Computed values

tetragonal Ti2Hf2O (No. 123), +2% axial strain in the [110] direction | DFT-r2SCAN | DOS near EF (about ±0.2 eV) 0.698 states/eV per atom | E(ε) − E(0) 4.331 meV atom⁻¹ | applied uniaxial stress (σ > 0 for tension) 4.363 GPa
hexagonal Ag3Au (No. 187) | DFT-r2SCAN | DOS near EF (about ±0.2 eV) 0.277 states/eV per atom | average electron speed at the Fermi level 13.22 10⁵ m/s | direction-averaged ωp 8.781 eV | intraband plasma frequency ωp (E ∥ ab) 9.158 eV | Drude plasma energy ħω_p along the c axis 7.974 eV | direction-averaged ρλ 8.909 10⁻¹⁶ Ω m²
orthorhombic W3Ti (No. 71) | rev-vdW-DF2 | DOS near EF (about ±0.2 eV) 0.745 states/eV per atom | average electron speed at the Fermi level 4.513 10⁵ m/s
Nb8V (I4/mmm) | SCAN+rVV10 | DOS near EF (about ±0.2 eV) 1.440 states/eV per atom
rock-salt scandium(III) nitride | WC | DOS near EF (about ±0.2 eV) 0.028 states/eV per atom
cubic CoNb3 (No. 223) | MN12-SX | DOS near EF (about ±0.2 eV) 0.394 states/eV per atom
orthorhombic Al3RhRu3Mo (No. 38) | OFR2 | DOS near EF (about ±0.2 eV) 0.239 states/eV per atom
cubic GaCo4Ti (No. 216) | PBEsol+SOC | DOS near EF (about ±0.2 eV) 1.374 states/eV per atom | largest atomic spin magnetic moment 0.953 μ_B | largest single-atom μ_orb (magnitude) 0.061 μ_B
tetragonal AuV (No. 129) | DFT-HSE06 | DOS near EF (about ±0.2 eV) 0.478 states/eV per atom | spin polarization ratio near the Fermi energy 15.03 % | largest atomic spin magnetic moment 0.996 μ_B
tetragonal InCu2Pd (No. 123) | DFT-HSE06 | DOS near EF (about ±0.2 eV) 0.302 states/eV per atom | average electron speed at the Fermi level 9.417 10⁵ m/s
trigonal TiTa2Si2C5 (No. 156), (11-20)-plane biaxial strain: -3% | DFT-HSE06 | DOS near EF (about ±0.2 eV) 0.148 states/eV per atom | E(ε) − E(0) 27.70 meV atom⁻¹ | average in-plane stress (tensile positive) -11.83 GPa
hexagonal ZnCaGe (No. 186), under 0.5 GPa pressure | DFT-HSE06 (remark: doubtful: it relaxed to a cell whose proportions differ from the given one's by over 8%) | DOS near EF (about ±0.2 eV) 0.103 states/eV per atom
rhombohedral Ni4SeTe3 (No. 160) | HISS (remark: doubtful: it relaxed to a cell whose proportions differ from the given one's by over 8%) | DOS near EF (about ±0.2 eV) 0.425 states/eV per atom
monoclinic SnCdTl2Te3Se (No. 8) | r²SCAN+rVV10+SOC | DOS near EF (about ±0.2 eV) 0.372 states/eV per atom
rhombohedral Mo4Cr (No. 166) | DFT-HSE06 | DOS near EF (about ±0.2 eV) 0.466 states/eV per atom
tetragonal CuTi2Ge (No. 123) | r²SCAN+SOC | DOS near EF (about ±0.2 eV) 0.915 states/eV per atom
rhombohedral Zr2Mg3 (No. 166), (0001)-plane biaxial strain: +1% | DFT-PBEsol | DOS near EF (about ±0.2 eV) 0.765 states/eV per atom | E(ε) − E(0) 1.392 meV atom⁻¹ | average in-plane stress (tensile positive) 1.106 GPa
LaAgO3 (R-3c) | AM05 | DOS near EF (about ±0.2 eV) 0.195 states/eV per atom
orthorhombic W2TiCN2 (No. 38) | LAK | DOS near EF (about ±0.2 eV) 0.042 states/eV per atom
PdAu2Zn2 (R-3m), -0.5% biaxial strain in the (0001) plane | DFT-r2SCAN | DOS near EF (about ±0.2 eV) 0.209 states/eV per atom | E(ε) − E(0) 0.575 meV atom⁻¹ | average in-plane stress (tensile positive) -1.182 GPa
monoclinic FeCo2 (No. 15), +2.4% axial strain in the [010] direction | DFT-PBEsol | DOS near EF (about ±0.2 eV) 1.089 states/eV per atom | spin polarization ratio near the Fermi energy -48.19 % | largest atomic spin magnetic moment 2.542 μ_B | E(ε) − E(0) 2.978 meV atom⁻¹ | applied uniaxial stress (σ > 0 for tension) 3.879 GPa
quaternary Heusler AlNiCoMn | DFT-HSE06 | DOS near EF (about ±0.2 eV) 0.246 states/eV per atom | spin polarization ratio near the Fermi energy 12.86 % | Hill shear modulus 95.95 GPa | Hill-averaged Young's modulus 232.7 GPa | C11 220.1 GPa | C12 92.51 GPa
tetragonal CuAuTi4 (No. 123) | OFR2 | DOS near EF (about ±0.2 eV) 0.549 states/eV per atom
orthorhombic ScCa2Se3 (No. 71) | rVV10 | DOS near EF (about ±0.2 eV) 0.442 states/eV per atom
hexagonal AuV4C2S (No. 187) | DFT-PBEsol | DOS near EF (about ±0.2 eV) 0.681 states/eV per atom | Hill shear modulus 102.8 GPa | Hill-averaged Young's modulus 266.3 GPa | C11 355.9 GPa | C12 116.7 GPa | C13 166.1 GPa
Ge3C (R-3m), +1.6% biaxial strain in the (0001) plane | DFT (LDA) | DOS near EF (about ±0.2 eV) 0.068 states/eV per atom | E(ε) − E(0) 5.221 meV atom⁻¹ | average in-plane stress (tensile positive) 3.294 GPa
trigonal TiSn3S2Se3 (No. 156) | optB88-vdW | DOS near EF (about ±0.2 eV) 0.437 states/eV per atom
tetragonal Ru3WTi4 (No. 139) | SCAN | DOS near EF (about ±0.2 eV) 0.709 states/eV per atom
tetragonal ZnCs2F5 (No. 123), (001)-plane biaxial strain: -1% | DFT-r2SCAN (remark: doubtful: the average over energy may be far from the value at the Fermi level itself, and can even change the other way) | DOS near EF (about ±0.2 eV) 0.859 states/eV per atom
tetragonal GaCo2Y3 (No. 123), (001)-plane biaxial strain: -2.25% | AM05 | DOS near EF (about ±0.2 eV) 0.604 states/eV per atom | spin polarization ratio near the Fermi energy 10.47 % | largest atomic spin magnetic moment 0.615 μ_B
cubic GaAuYHg (No. 216), cell parameters taken from MgYAuGa | DFT-HSE06 | DOS near EF (about ±0.2 eV) 0.326 states/eV per atom
tetragonal In2ZrSi (No. 139) | WC | DOS near EF (about ±0.2 eV) 0.568 states/eV per atom | average electron speed at the Fermi level 5.125 10⁵ m/s